When a C atom (in CF2; bonded to 2 F, and to O and Si of the surface) of reacted CF2 (inserted into a surface Si-O bond) on dried a-SiO₂ with strained, exposed Si atoms and 1.4 free OH groups per nm² (coverage 0.69 per nm²) is calculated with HSE06 ΔSCF on r²SCAN+rVV10 geometries (remark: its lab check passed, but had no case like this; one small patch, and a learned potential made the glass; the surface is metastable, as it has a lower form; other products may be lower), the core-level C 1s binding energy (from the vacuum level of the adsorbate-free surface, calibrated to one measured line) is 296.73 eV.